Calculated properties

| Compound | Space group | System | Method | Remark | Result |
|---|---|---|---|---|---|
| Al1 Ca1 Cu2 | P6<sub>3</sub>/mmc, no. 194 | - | GGA-PBEsol | - | compression modulus 59 GPa |
| Co2 Sc5 | C2/c, no. 15 | (001) facet, film thickness 15.8 Å | PET-OMat-S (machine-learned potential) | - | γ<sub>surf</sub> 1.28 J m-2 |
| In2 Ni2 Sr1 | - | film, in (001) orientation,, roughly 10 angstroms thick, using the ordered phase's crystallographic axes, outermost indium atoms replaced by thallium | GGA-PBEsol | - | mean nearest-neighbor separation 2.584 angstrom; thickness excluding van der Waals radii 9.024 angstrom; distance from a substituted site to the nearest host atom in the film 2.604 angstrom |
| Mo1 S2 Te2 W1 | P2<sub>1</sub>/m, no. 11 | point defect Sb<sub>Mo</sub>, 1 out of 4 | PET-OMat-S (machine-learned potential) | doubtful: it includes the strain energy of another functional's geometry | substitution energy E<sub>sub</sub> 3.73 eV |